Computed values

Crystal  Symmetry  System  Method  Remark  Result
zinc-blende gallium phosphide  -  point defect Cu(i), defect charge of +1  r2SCAN + T-matrix  not checked against measurements; the defect's scattering is probably a little low; a weak resonance can come from the cell's size  resonance frequency for phonon scattering 1.8 THz
H-adsorbed NiSi(010) (7.1 atoms/nm² on the bare surface, Pnma setting with b shortest)  -  1.13 nm² surface cell  r2SCAN+rVV10  a rebuilt layer, which a real surface needn't reach; from a provisional projection; the starting surface has a lower form  mean back-bond ICOHP before the modification step for surface silicon that takes up 1 added H (only bonds to nickel and silicon that remain intact) -2.22 eV; average ICOHP of intact back bonds to Ni and Si after modification, for surface Si bonded to 1 added H -2.26 eV
clean Cu(111)  -  reaction Ru(tmm)(CO)3 → Ru(tmm)(CO)2* + CO* (Ru(tmm)(CO)3 = tricarbonyl(trimethylenemethane)ruthenium) at a full inhibitor layer of aniline (bound by aniline → C6H6N* + ½ H2; 5.4 per nm²), 1.48 nm² supercell  r2SCAN+rVV10  a surface atom is drawn up, over an unknown barrier; an unconfirmed saddle  q_Bader of the reacting Cu atom at the transition state 0.61 e; q_Bader of the reacting Ru atom at the transition state 0.75 e; q_Bader of the reacting C atom at the transition state 1.02 e
isolated Rb⁰–Ba⁰ atom pair  -  lowest-energy electronic solution found  scalar-relativistic r2SCAN  -  energy of the next electron configuration found above the lowest at 1.2 Å separation 0.09 eV; energy of the next electron configuration found above the lowest at 1.3 Å separation 0.18 eV; energy of the next electron configuration found above the lowest at 1.4 Å separation 0.65 eV; energy of the next electron configuration found above the lowest at 1.5 Å separation 0.25 eV; energy of the next electron configuration found above the lowest at 1.6 Å separation 0.20 eV; energy of the next electron configuration found above the lowest at 1.8 Å separation 0.29 eV
Mo(321) with adsorbed BN  -  -  RPBE//rev-vdW-DF2  the same calculation in rev-vdW-DF2 missed its lab check  formation energy referenced to gas-phase BH3, NH3 and H2 -2.16 eV
the gas-phase reaction SiCl(CH3)3 + Si(NH2)(OSiH3)3 → Si(CH3)3(NHSi(OSiH3)3) + HCl  -  second reactant: a molecular model of an amino group on oxide; surface modeled: silicon oxynitride  r2SCAN-D4//ωB97X-D3(BJ)  not checked against measurements  298 K reaction enthalpy 37.8 kJ mol⁻¹
α-quartz SiO2  P3221  Mg on Si's site next to a vacancy of O, charge -1, spin 1/2, about C1 symmetry, nucleus: Mg with 3 O at 1.82 to 1.85 Å, part of the defect, 3.22 Å from the atom with the most spin  r2SCAN on HSE06 geometries  -  ²⁵Mg NQCC 31.5 MHz; spin density integrated over the atom's Voronoi cell 0.082 electrons
amorphous InGaZnO4 quenched at 3 K/ps  -  O atom (bonded to 3 Ga and 1 Zn at 1.85 to 2.18 Å), pristine, quenched model 8  LAK on r2SCAN geometries  such values missed their lab check; a learned potential made the glass  C_Q(¹⁷O) -2.29 MHz